Calculated properties

| crystal | symmetry | case | theory | lattice parameter a [Å] | lattice constant b [Å] | unit-cell parameter c [Å] | ⟨dNN⟩ (dopant site, 6-fold coordination) [Å] | atomic volume change ΔΩ/Ω0 [%] |
|---|---|---|---|---|---|---|---|---|
| orthorhombic Ir<sub>3</sub>WO<sub>8</sub> | Immm, #71 | Bi-on-Ir substitution (site 1 of 2), 1 in 6 | PBE | 6.467 | 6.571 | 6.593 | 2.239 | 4.653 |